DFT results

Crystal, Symmetry, Theory, ρλ along the worst axis [×10⁻¹⁶ Ω m²]
Mo₅RuV₆, "Immm, #71", r2SCAN, 8.90
Sc3CuGa2, P-3m1, r2SCAN, 25.1
Hf3CoBi, P21/m, r2SCAN, 41.8
Zn₃Zr₄, "P6/mmm, #191", r2SCAN, 16.3